formula  space group  method  result
sulvanite (Cu3VS4)  -  r2SCAN+SOC  valence-band split-off energy 0.048 eV; magnitude of the valence-band spin splitting 0.00 meV; conduction band spin-splitting energy 1 meV
La5YN6  C2/m  r2SCAN+SOC  valence-band split-off energy 0.31 eV; magnitude of the valence-band spin splitting 0.00 meV; valence-band linear Rashba/Dresselhaus spin-splitting coefficient 0.00 eV Å; conduction band spin-splitting energy 0.00 meV; conduction-band spin-splitting coefficient α 0.00 eV Å
SrGeF6  Fm-3m  r2SCAN+SOC  valence-band split-off energy 0.033 eV; magnitude of the valence-band spin splitting 0.00 meV; valence-band linear Rashba/Dresselhaus spin-splitting coefficient 0.00 eV Å; conduction band spin-splitting energy 0.00 meV; conduction-band spin-splitting coefficient α 0.00 eV Å
Ag3NbTe4  P-43m  r2SCAN+SOC  valence-band split-off energy 0.30 eV; magnitude of the valence-band spin splitting 4 meV; conduction band spin-splitting energy 0.00 meV
Ti2Ru3Sb2  R3m  r2SCAN+SOC  valence-band split-off energy 0.099 eV; magnitude of the valence-band spin splitting 3 meV; valence-band linear Rashba/Dresselhaus spin-splitting coefficient 0.11 eV Å; conduction band spin-splitting energy 0.00 meV
SrCa3Te4  Cmmm  r2SCAN+SOC  valence-band split-off energy 0.87 eV; magnitude of the valence-band spin splitting 0.00 meV; valence-band linear Rashba/Dresselhaus spin-splitting coefficient 0.00 eV Å; conduction band spin-splitting energy 0.00 meV; conduction-band spin-splitting coefficient α 0.00 eV Å
Ba2LaSbO6  Fm-3m  r2SCAN+SOC  valence-band split-off energy 0.017 eV; magnitude of the valence-band spin splitting 0.00 meV; valence-band linear Rashba/Dresselhaus spin-splitting coefficient 0.00 eV Å; conduction band spin-splitting energy 0.00 meV; conduction-band spin-splitting coefficient α 0.00 eV Å
ordered Mg0.4Hg0.2Zn0.4Se  I-4m2  r2SCAN+SOC  valence-band split-off energy 0.31 eV; magnitude of the valence-band spin splitting 1 meV; valence-band linear Rashba/Dresselhaus spin-splitting coefficient 0.07 eV Å; conduction band spin-splitting energy 0.00 meV; conduction-band spin-splitting coefficient α 0.07 eV Å